Simulation summary

MACE-MPA-0 (machine-learned potential) predicts that Zn2InGa3O8 (R-3m) has an E_f of -1.85 eV atom⁻¹. SCAN+rVV10 predicts that ZrTa3Si4Te4 (I4mm) has an E_f of -0.46 eV atom⁻¹. PBEsol predicts that YZrBi (P4/nmm) has an E_f of -0.66 eV atom⁻¹. HSE06 gives Rh3CuAl4 (P4/mmm) an E_f of -1.08 eV atom⁻¹. HSE06 predicts that PbSi5C2 (Amm2) has an E_f of 0.51 eV atom⁻¹. r2SCAN predicts that magnesium zirconate (R-3c) has an E_f of -3.29 eV atom⁻¹. r2SCAN predicts that V3Ir5 (Amm2) has an E_f of -0.54 eV atom⁻¹. SevenNet-l3i5 (machine-learned potential) gives HgHfPd (P4/nmm) an E_f of -0.43 eV atom⁻¹. AM05 predicts that ZrPd3Si2 (P6/mmm) has an E_f of -0.65 eV atom⁻¹. optB88-vdW predicts that VMoS4 (Amm2) has an E_f of -1.12 eV atom⁻¹. r2SCAN gives Hf3MoIr2 (Cmmm) an E_f of -0.80 eV atom⁻¹. PBEsol gives MgCdSe2 (Pmmn) an E_f of -0.85 eV atom⁻¹.